cubic zinc selenide (110) on top of cubic strontium fluoride (110); r²SCAN+rVV10; work of separation W_sep: 0.700 J m-2; shortest distance across the interface: 2.06 angstrom; interfacial dipole shift: 1.91 eV
monoclinic Ni3Sn4 (100) on top of orthorhombic dicalcium stannide (001); r²SCAN+rVV10; shortest distance across the interface: 2.55 angstrom; interfacial dipole shift: 1.30 eV
Pnma PdGe(011) on Fm-3m Pd(111); r²SCAN+rVV10; work of separation W_sep: 3.18 J m-2; shortest distance across the interface: 2.30 angstrom; contact potential difference Φ(PdGe) − Φ(Pd): -0.533 eV
hexagonal niobium diselenide (0001) on top of trigonal CaZn2As2 (0001); r²SCAN+rVV10; shortest distance across the interface: 2.68 angstrom; interfacial dipole shift: 1.15 eV